crystal; space group; theory; E_form [eV/atom]; lab value
NaFeO2 (sodium ferrite); C2221; r2SCAN+U; -1.67; Na2Fe2O4 (phase not stated): formation enthalpy -1330.5 kJ/mol (298 K)
CdGaAlS4; P3m1; HSEsol; -0.88; -
Pt3Te2Se4; C2/m; r2SCAN; -0.43; -
Li9Sm3Zn4; P4/mmm; PBEsol; -0.12; -
Zr2N2S; P-3m1; r2SCAN; -1.97; -
Mo3NiC4; Immm; r2SCAN; 0.27; -
spinel zinc manganite; -; r2SCAN; -1.99; formation enthalpy -1.9796 eV/atom (hetaerolite, 298.15 K)
Li7AsTe2; P63/mmc; r2SCAN+rVV10; -1.01; -